Simulation summary

Crystal, Case, Functional, Remark, Quadrupole coupling C_Q of ¹⁷O [MHz]
amorphous InGaZnO4, "O atom (bonded to 2 In and 1 Ga; 3.33 Å from the defect) at interstitial H (charge -1; as a hydroxyl; nearest metals Ga at 2.5 Å, Zn at 2.7 Å, In at 3.0 Å, In at 3.2 Å and Zn at 3.6 Å)", HSE06 on r2SCAN geometries, "such values missed their lab check; a learned potential made the glass; metals trap two of the electrons, and in HSE06 such forms are almost never as stable as charge +1; includes a lasting rearrangement of the glass", 5.63